Computed values

Crystal & Space group & System & Method & Remark & Substitution energy [eV] \\
\hline
Ni3Ti-type TiPd₃ & - & Nb_Ti defect (site 1 of 2), 1 out of 12 & DFT-LDA & doubtful: it includes the strain energy of another functional's geometry & 1.07 \\
ordered CdS₀.₇₅Te₀.₂₅ & R3m & As_S defect (site 2 of 3), 1 out of 12 & r²SCAN & - & 2.05 \\
zirconium copper telluride (Zr₆CuTe₂) & P31m & Cl_Te defect, 1 out of 12 & PET-OMat-S (machine-learned potential) & - & 1.26 \\
Ga4As3Bi & P-43m & Sb substituting for Bi, 1 in 4 & PET-OMat-S (machine-learned potential) & - & -0.57 \\
lanthanum diselenide (LaSe₂) & C2/m & S_Se defect (next to 4 La and 1 Se), 1 out of 16 & r2SCAN+D3(BJ)-ATM & doubtful: it includes the strain energy of another functional's geometry & -0.37 \\
Sc6GeSe2S3 & C2/m & Lu substituting for Sc (site 2 of 2), 1 in 18 & SevenNet-l3i5 (machine-learned potential) & - & -0.07 \\
BaBi₄O₆Cl₂ & I4/mmm & I_Cl defect, 1 out of 4 & PET-OMAD-S (machine-learned potential) & doubtful: it includes the strain energy of another functional's geometry & 0.69 \\
Ta₂Ru₃Co₃ intermetallic & P4mm & Ni_Co defect (next to 4 Co, 4 Ru and 4 Ta), 1 out of 12 & r2SCAN+rVV10 & - & -0.51 \\
cubic double perovskite strontium aluminum tantalate & - & Te_Ta defect, 1 out of 4 & r²SCAN & - & 8.82 \\
Hf3Ir2CuAl3 & P31m & In substituting for Ir, 1 in 6 & r²SCAN & - & 2.87 \\
yttrium cobalt platinum carbide (Y₂CoPtC) & P4/mmm & Zn_Co defect, 1 out of 6 & MACE-MPA-0 (machine-learned potential) & - & 1.15 \\
Ba6PtSb2 & P31m & P substituting for Sb, 1 in 6 & HSE & doubtful: it includes the strain energy of another functional's geometry & 0.48 \\
In2Ga3AlAs6 & Pmm2 & Se substituting for As (site 4 of 4), 1 in 12 & PET-OMat-S+D3(BJ) (machine-learned potential) & - & -0.29 \\
hexagonal Sb2Te & P-3m1 & P substituting for Sb (site 2 of 3), 1 in 24 & r²SCAN & doubtful: it includes the strain energy of another functional's geometry & 0.85 \\
Y2Co3Ge & R-3m & Zr substituting for Y, 1 in 8 & HSE & - & -0.28 \\
antiperovskite Sc3InN & Pm-3m & Be substituting for In, 1 in 8 & PET-MAD-S 1.6 (machine-learned potential) & - & 1.52 \\
Hf3NbN4 & R-3m & Bi substituting for Nb, 1 in 4 & SevenNet-0 (machine-learned potential) & - & 5.18 \\
Sr3Ca2Sb3 & P63/mcm & Sc substituting for Ca, 1 in 8 & MS0 & doubtful: it includes the strain energy of another functional's geometry & 1.10 \\
Mg₆YAg₄ intermetallic & P-6m2 & Ca_Mg defect (4-fold site), 1 out of 18 & GAM & doubtful: it includes the strain energy of another functional's geometry & 0.19 \\
Ti5Si4 & P41212 & Hf substituting for Ti (14-fold site), 1 in 20 & AM05 & doubtful: it includes the strain energy of another functional's geometry & 0.47 \\
titanium rhodium nitride (Ti₂RhN) & R-3m & P_N defect, 1 out of 7 & r²SCAN & - & 3.49 \\
anhydrite III (calcium sulphate) & P6₄22 & Se_S defect, 1 out of 6 & r2SCAN+D3(BJ) & - & 3.73 \\
InGa₄BP₆ & P1 & Pb_Ga defect (site 1 of 4), 1 out of 8 & MACE-MPA-0 (machine-learned potential) & - & 1.52 \\
BaSrMn2O5 & P4/mmm & Zn substituting for Mn, 1 in 8 & r2SCAN+rVV10 & not the ground state & 1.33 \\